Calculated properties

[DFT-r2SCAN] (110) NiLaSi surface (space group I4₁md, tetragonal), film 7.3 angstroms in thickness: E_vac − EF = 3.37 eV
[MACE-MPA-0 (machine-learned potential)] Ni₇Co₂Fe₂Mn (space group P2/m, monoclinic): transverse sound velocity vt of the polycrystalline aggregate = 3.404 km/s, Debye temperature from elastic wave velocities = 503.8 K
[DFT-PBEsol] Nb₂TaHf₃N₆ (space group P3m1, trigonal), point defect S_N (site 1 of 6), S doping level: 5.56%: DOS near EF (about ±0.4 eV) = 0.318 states/eV per atom
[DFT-PBEsol] NbTaLi₂O₆ (space group R3, rhombohedral): static relative permittivity = 40.8